DFT results

We ran HSE06@PBE on PbCd6HgSe8 (Pm) (under biaxial strain of +1.5% in the (001) plane, other dimensions fixed) and found that its calculated E_g is 0.8 eV.

We ran PBE on CoNi3Ge2Si2 (Pm) and found that its density of states within about 0.2 eV of the Fermi energy is 0.304 states/eV per atom.

When ordered Si0.5Ge0.5 (P-6m2) (under biaxial strain of -1.5% in the (10-10) plane, other dimensions fixed) is calculated with GFN1-xTB (tight binding), the strain-induced change in total energy is 6.282 meV/atom and the average in-plane stress (tensile positive) is -2.990 GPa.

We ran rev-vdW-DF2 on Ca3SnI8 (P3m1) and found that its lattice constant a is 4.469 Å, its cell parameter along the c axis is 27.95 Å, its density is 4.309 g/cm^3, its avg. NN distance r_NN is 3.149 Å, its shortest bond length from I to its first coordination sphere is 3.132 Å and its maximum first-shell bond length around iodine is 3.199 Å.

When Fe3Co (Cmmm) (under uniaxial strain of +3% in the [010] direction, other dimensions fixed) is calculated with LDA, the density of states within about 0.2 eV of the Fermi energy is 0.778 states/eV per atom, the average Fermi velocity is 3.315 10⁵ m/s, the spin polarization near E_F is -27.50 % and the highest spin moment of any atom is 2.554 μB.

When Pt3Cd3In2 (Pmm2) is calculated with PBEsol, the volume is 18 Å³/atom.

We ran LDA on NaAg3Li4S4 (P-43m) and found that its hole effective mass m_h* harmonically averaged over directions is 0.430 m_0, its modulus of rigidity (Hill average) is 21.62 GPa, its aggregate Young's modulus Y (VRH) is 57.85 GPa, its second-order elastic constant C11 is 89.43 GPa and its second-order elastic constant C12 is 44.61 GPa.

We ran r2SCAN on orthorhombic NiGe (Pnma) (+0.8% uniaxial strain along [100]) and found that its density of states within about 0.2 eV of the Fermi energy is 0.296 states/eV per atom, its strain-induced change in total energy is 0.444 meV/atom and its longitudinal stress in uniaxial tension (+) or compression (−) is 1.382 GPa.